Computed values

Q: What does r²SCAN molecular dynamics give for the recoil ejection of H from the surface of modified H:Si(111), 1 ML H on top Si sites plus 1.7 H per nm² (H knocked outward at 0° to the surface normal, no atom higher, 1 H-Si bond to the substrate, 1.15 nm² supercell at 0 K) (remark: this method missed its lab check on differences between elements' cohesive energies)?
A: The critical recoil energy is 3.50 eV and the threshold recoil energy normalized to the frozen-atom removal energy is 1.01.

Task: estimate the r²SCAN molecular dynamics result for the recoil ejection of SiCl from the surface of Si0.5Ge0.5(100)-(2×1) with one H per dimer atom and 1.6 Cl per nm² substituted for H (whole SiCl group kicked along the outward surface normal, 3 Si–Ge bonds to the surface, group's Si atom 1.94 Å below the topmost atom, 1.22 nm² cell, 0 K) (remark: not checked against measurements; the threshold for a recoil of one of its atoms alone could be quite different).
Answer: critical recoil energy 7.84 eV and threshold recoil energy normalized to the frozen-atom removal energy 1.34

Q: What does r²SCAN molecular dynamics give for the recoil ejection of Si(OH) from the surface of a-SiO2 surface model carrying 1.4 free OH per square nanometre (whole Si(OH) group kicked along the outward surface normal, 3 Si–O bonds to the surface, group's Si atom 1.05 Å below the topmost atom, 1.45 nm² cell, 0 K) (remark: not checked against measurements; a learned potential made the glass; the threshold for a recoil of one of its atoms alone could be quite different)?
A: The minimum recoil energy for the Si to leave as SiO2(OH) is 19.4 eV.

Q: What does r²SCAN molecular dynamics give for the recoil ejection of Hf from the surface of monoclinic HfO2(-111) with a hydroxylated surface of 2.3 μ1-OH and 2.3 bridging OH per nm², in which 4.6 OH per nm² were replaced by F (Hf given momentum along the outward surface normal, 5 Hf-O and 2 Hf-F bonds to the rest of the surface, Δz = 1.19 Å below the highest atom, 1.31 nm² cell, 0 K) (remark: not checked against measurements; may be off, as the trajectory didn't conserve energy well; it passes close to another atom)?
A: The minimum recoil energy for the Hf to leave as HfF2O is 22.7 eV.

Task: estimate the r²SCAN molecular dynamics result for the recoil ejection of S from the surface of surface obtained by adding 14.3 S atoms per nm² to bare Mo(110) (S knocked outward at 0° to the surface normal, no atom higher, 1 S-Mo bond to the substrate, 0.84 nm² supercell at 0 K) (remark: this method missed its lab check on differences between elements' cohesive energies).
Answer: critical recoil energy 6.07 eV and threshold recoil energy normalized to the frozen-atom removal energy 1.31

Q: What does r²SCAN molecular dynamics give for the recoil ejection of Cu from the surface of surface obtained by adding 4.6 H atoms per nm² to bare Cu(111) (kick along the outward normal to Cu, 9 Cu-Cu and 2 Cu-H bonds to the surface, 0.91 Å below the highest atom, 0.66 nm² cell at 0 K) (remark: this method missed its lab check on differences between elements' cohesive energies; it passes close to another atom)?
A: The critical recoil energy is 5.33 eV and the threshold recoil energy normalized to the frozen-atom removal energy is 1.07.

Q: What does r²SCAN molecular dynamics give for the recoil ejection of AlF2 from the surface of HF-modified (1.8 nm⁻²) reconstructed a-Al2O3 surface with OH (whole AlF2 group kicked along the outward surface normal, 2 Al–O bonds to the surface, group's Al atom 1.68 Å below the topmost atom, 1.11 nm² cell, 0 K) (remark: not checked against measurements; may be off, as the trajectory didn't conserve energy well; a learned potential made the glass; the threshold for a recoil of one of its atoms alone could be quite different)?
A: The minimum recoil energy for the Al to leave as Al2F2O(OH)2 is 18.3 eV.

Q: What does r²SCAN molecular dynamics give for the recoil ejection of O from the surface of bare anatase TiO2(001) (oxygen at a depth of 0.92 Å from the slab's highest atom, attached through 3 O–Ti bonds, recoiling perpendicularly outward, 0 K, 1.28 nm² cell) (remark: not checked against measurements)?
A: The critical recoil energy is 11.0 eV and the threshold recoil energy normalized to the frozen-atom removal energy is 1.29.

Task: estimate the r²SCAN molecular dynamics result for the recoil ejection of Ga from the surface of adsorbate-free GaN(10-10) (gallium at a depth of 0.26 Å from the slab's highest atom, attached through 3 Ga–N bonds, recoiling perpendicularly outward, 0 K, 0.99 nm² cell) (remark: not checked against measurements).
Answer: critical recoil energy 10.2 eV and threshold recoil energy normalized to the frozen-atom removal energy 1.14

Q: What does r²SCAN molecular dynamics give for the recoil ejection of NH3 from the surface of β-Si3N4(0001):NH2,NH (6.0 and 6.0 nm⁻²) with 1.3 nm⁻² HF then added (non-covalently held NH3, kicked as one body along the outward surface normal, N depth 0.64 Å from the topmost atom, 1.50 nm² cell, 0 K) (remark: not checked against measurements; may be off, as the trajectory didn't conserve energy well; the threshold for a recoil of one of its atoms alone could be quite different)?
A: The critical recoil energy is 0.433 eV and the threshold recoil energy normalized to the frozen-atom removal energy is 0.99.